Simulation summary

Calculations on Y4Sb3Te (Pm-3m) with r²SCAN+rVV10 yield an interband ε2 (0.5 eV) of 5.9, an interband ε2 (0.75 eV) of 1.5, an interband ε2 (1 eV) of 3.2, an interband ε2 (1.25 eV) of 6.6, an interband ε2 (1.5 eV) of 7.7 and an interband ε2 (2 eV) of 7.7.